{"formula": "(111)-oriented Sc₅ZrN₆ surface", "sg": "C2/m, No. 12", "xc": "BEEF-vdW, on RPBE's structures", "adsorption energy of CO by BEEF-vdW [eV]": -1.36}